First-principles data

crystal; symmetry; case; method; result
Cu3PSe4; No. 121; Cl_Se defect, in the growth that favours it most; r²SCAN with HSE06 band edges; formation energy in the -1 charge state with the Fermi level at the valence band maximum 1.38 eV
Cd4Te2SeS; No. 121; N_S defect, in the growth that favours it most; r²SCAN+rVV10 with HSE06 band edges; "formation energy in the 0 charge state with the Fermi level at the valence band maximum 3.35 eV; formation energy in the -1 charge state with the Fermi level at the valence band maximum 3.43 eV"
Ca2MgO3; No. 164; Co_Mg defect, in the growth that favours it most; r²SCAN with HSE06 band edges; "formation energy in the +3 charge state with the Fermi level at the valence band maximum -2.32 eV; formation energy in the +2 charge state with the Fermi level at the valence band maximum -2.37 eV; formation energy in the +1 charge state with the Fermi level at the valence band maximum -1.61 eV; formation energy in the 0 charge state with the Fermi level at the valence band maximum 0.03 eV; formation energy in the -1 charge state with the Fermi level at the valence band maximum 3.93 eV"
BaAgSeF; P4/nmm; interstitial F, in the growth that favours it most; r²SCAN with HSE06 band edges; "formation energy in the +1 charge state with the Fermi level at the valence band maximum 2.20 eV; formation energy in the 0 charge state with the Fermi level at the valence band maximum 1.52 eV; formation energy in the -1 charge state with the Fermi level at the valence band maximum 2.71 eV"